Compound & System & Functional & Remark & Magnitude of the electrostatic potential step across a lone α-In2Se3-type Ga2S3 layer on this lattice [V] & Shift in the vacuum electrostatic potential step, Δ(V_above − V_below) [mV] & Switchable 2D polarization (half the absolute change in out-of-plane dipole moment per unit area) [pC/m] & Interlayer binding energy (in AbBcA BaAcB stacking) [meV/Å²] \\
\hline
a bilayer of α-In2Se3-type Ga2S3 (fourfold side down) sliding from AbBcA BaAcB to AbBcA CbBaC stacking & sites lettered from the bottom, anions in capitals & r2SCAN+rVV10 & not checked against measurements & 1.596 & -24.4 & 0.108 & 16.43 \\